DFT results

* interstitial O near the interface of Al2O3 on GaN(0001), 0.2 Å into the amorphous Al2O3 from interface 2, the N face, (000-1), of GaN against Al2O3, bonded to 3 Al at charge 0, bonded to 4 Al at charge -2: TASK (remark: one site in one model; the defect moves or rebonds away from this site; its depth differs with its charge; the same calculation in HSE06 missed its lab check) thermodynamic charge-state transition energy (0/-2) from the valence band top of GaN 1.15 eV
* Cl diffusion along the coincidence interface of Mo(110) with Ta-terminated WC-type TaN(0001), matched at 15:14 surface cells, rotated by 0.4°, TaN strained by 1.4% and -0.7%: RPBE (remark: the same calculation in r2SCAN missed its lab check; an idealized interface) E(substitutional Cl) − E(most stable Cl state there) 0.00 eV, energy penalty for Cl as an interstitial or interstitialcy relative to its most stable state there 0.77 eV
* polar orthorhombic (Pca21) Hf0.5Zr0.5O2 with Mg on 6.25% of the cation sites and compensating vacancies on 3.12% of the O sites, (001) film at +2% biaxial strain, one quasi-random Hf15Zr15Mg2O62 cell: r²SCAN+rVV10 average bond length of Mg 2.084 Å
* a-In-Zn-O (cation ratio In:Zn = 5:1), O atom (neighbours In at 2.07 Å (which has 5 O), In at 2.09 Å (5 O), In at 2.12 Å (5 O)), defect-free, quenched sample 7, 1 eV broadening, energy scale calibrated to ZnO's measured peak: r²SCAN with half a core hole (remark: such values missed their lab check; a learned potential made the glass) onset energy of the oxygen K-edge NEXAFS spectrum at the 0.25 Mb level 531.08 eV, O K-edge absorption centroid position in the 528–548 eV window 538.12 eV, O K-edge XANES peak energy (peak 1 of 3) 535.4 eV, energy of the 2nd of 3 peaks in the O K-edge XANES 537.4 eV, O K-edge absorption peak energy (3rd of 3 peaks) 540.8 eV
* polar orthorhombic (Pca21) HfO2 with Ba on 6.25% of the cation sites and compensating vacancies on 3.12% of the O sites, (001) film at -2% biaxial strain, one quasi-random Hf30Ba2O62 cell, single domain, axis 1 the long one and 3 along the polarization as counted from fluorite: LDA (remark: not checked against measurements) elastic stiffness constant C44 94 GPa, elastic stiffness constant C55 95 GPa, elastic stiffness constant C66 128 GPa
* NH2/NH-terminated β-Si3N4(0001) (6.0 and 6.0 nm⁻², respectively), reaction Al-N-H* + SiH2Cl2 → Al-N-SiH2Cl* + HCl (next cycle's ligand exchange; following N-H* + AlMe3 → N-AlMe2* + CH4 and then N-AlMe2* + NH3 → N-AlMe(NH2)* + CH4 and then N-AlMe(NH2)* + NH3 → N-Al(NH2)2* + CH4; the grafted Al is bonded to one N and two NH2 of the surface), 1.50 nm² cell: transition-state theory on HSE06-D3(BJ)//r²SCAN+rVV10 (remark: r2SCAN+rVV10 missed its lab check on barriers; the products lie above the transition state) base-10 log of the elementary-step rate constant, in s⁻¹, from the adsorbed initial state at 100 °C 6.0, base-10 log of the elementary-step rate constant, in s⁻¹, from the adsorbed initial state at 200 °C 7.3, base-10 log of the elementary-step rate constant, in s⁻¹, from the adsorbed initial state at 300 °C 8.1, base-10 log of the elementary-step rate constant, in s⁻¹, from the adsorbed initial state at 400 °C 8.6
* baddeleyite-type hafnium oxide, Rh_Hf, charge +2, spin 3/2, about C1 symmetry, nucleus: O with 1 Rh at 1.90 Å and 2 Hf at 2.11 to 2.17 Å, 1.9 Å from the atom with the most spin: HSE (remark: a lower, rearranged state exists) ¹⁷O A_iso -4.54 MHz, electron–nuclear dipolar coupling constant T for ¹⁷O (A∥ = A_iso + 2T) -8.67 MHz, nuclear quadrupole coupling constant of ¹⁷O -6.31 MHz, EFG asymmetry parameter η 0.40, atomic spin population (Voronoi partitioning) 0.142 electrons, N_s↑ − N_s↓ in the atom's PAW sphere 0.003 electrons
* amorphous Ga2O3, Ga atom (with a share of the trapped electrons; neighbours O at 1.89, 1.89 and 1.93 Å; nearest metal Ga at 2.54 Å; 4.1 Å from the defect) at interstitial H (charge -1; as a hydroxyl; nearest metals Ga at 2.4 Å, Ga at 2.5 Å, Ga at 2.7 Å, Ga at 2.7 Å and Ga at 2.8 Å): r²SCAN (remark: such values missed their lab check; a learned potential made the glass; metals trap two of the electrons) C_Q(⁷¹Ga) -23.8 MHz, EFG asymmetry parameter η 0.48
* wurtzite GaN [P63mc], Mg on Ga's site next to interstitial F, charge -1, spin 1/2, about Cs symmetry, nucleus: Ga with 4 N at 1.89 to 1.96 Å, 1.89 Å from the atom with the most spin: DD-PBE0 on HSE06 geometries (remark: the isotropic part lacks core polarization) A_iso(⁶⁹Ga) -96.1 MHz, dipolar hyperfine coupling T(⁶⁹Ga) (A∥ = A_iso + 2T) 3.20 MHz
* wurtzite AlN [P63mc], Au on Al's site, charge +1, spin 3/2, about C3v symmetry, nucleus: N with 3 Al at 1.89 to 1.91 Å and 1 Au at 2.11 Å, 2.11 Å from the atom with the most spin, mean of 3 alike: HSE p-orbital spin population in the atom's PAW sphere 0.312 electrons
* InGaAs2, As PKA, CuAu-ordered zinc blende structure, bonded to 2 Ga and 2 In, 144-atom cell at 0 K, kicked along [1 -0.03 0.14], 47° from pointing at a bonded neighbour, on a line that passes 1.8 Å from the Ga atom 4.5 Å ahead, one trajectory after a recoil of 11.9 eV: r²SCAN (remark: not checked against measurements) stored energy E_stored of the displacement damage after structural relaxation 5.54 eV
* isolated silver adatom on the (111) surface of aluminum subjected to 1.5% tensile biaxial strain: transition-state theory on r²SCAN+rVV10 (remark: not checked against measurements; only a scale, as the barrier is under 3 kT) hop frequency per pathway in the easiest direction at 100 °C 1.2e+11 s⁻¹, hop frequency per pathway in the easiest direction at 250 °C 2.5e+11 s⁻¹, hop frequency per pathway in the easiest direction at 400 °C 3.7e+11 s⁻¹